First-principles data

HfFeP (#62), (101) slab, HfP termination above Hf | DFT-r2SCAN | surface energy per unit area 2.20 J/m^2
Ta6SnSb (#200), (110) slab, half a plane of SnSb termination above 2 Ta | DFT-r2SCAN | surface energy per unit area 2.19 J/m^2
Si2N2O (Cmc21), F on O's site next to N on O's site | DFT-r2SCAN (remark: F_O–N_O(-2) has rearranged away from the named sites) | E(0/2-) - E_VBM 3.71 eV
Ba2BiTaO6 (C2/m), Pb on Bi's site | DFT-HSE06 (remark: The perfect crystal gains by a distortion that a defect or a carrier set off in another calculation, so it is probably unstable at 0 K, and these numbers are for the undistorted form) | E(+/-) - E_VBM 1.04 eV | E_CBM - E(+/-) 2.49 eV